Simulation summary

formula & space group & system & functional & remark & E$_{vac}$ − E$_F$ [eV] \\
\hline
monoclinic WSnS$_4$ & Cm, monoclinic & 2D form, 3-layer-thick film & HSE06 & doubtful: the result may have an error that comes from the set-up or the analysis & 6.1 \\
Y2InP & R-3m & (11-20) surface, 5.8 Å film & r²SCAN & - & 3.2 \\
HfNbN2 & Pbcm & (010) surface, 10.5 Å film & HSE06 & - & 3.4 \\
orthorhombic Pd$_3$NiZn$_2$(010) surface & Cmmm, orthorhombic & 12.7 Å thick layer & r²SCAN & doubtful & 4.6 \\
FeCoSi & - & (010) surface slab, approx. thickness 7 Å, Hf instead of the outermost Co & BEEF-vdW & - & 3.7 \\
orthorhombic AgCu$_5$(010) surface & Cmmm, orthorhombic & 5.5 Å thick layer & LDA & - & 4.8 \\
tetragonal Zr$_2$Rh$_2$Ag(100) surface & P4/mbm, tetragonal & 11.2 Å thick layer & r²SCAN & - & 3.8 \\
cubic CuAuSn(110) surface & F-43m, cubic & 4.3 Å thick layer & r²SCAN+SOC & - & 4.4 \\